trigonal LaLuO3 (space group P3m1, no. 156) (biaxially strained by +0.8% in the (0001) plane) was studied in MACE-MPA-0 (machine-learned potential) (remark: without LO-TO splitting), where its highest zone-center phonon equals 503 cm-1.
Within SevenNet-l3i5 (machine-learned potential), tetragonal Pb2ZrSnO6 (space group P4/mmm, no. 123) (remark: without LO-TO splitting) is found to have a highest zone-center phonon of 712 cm-1.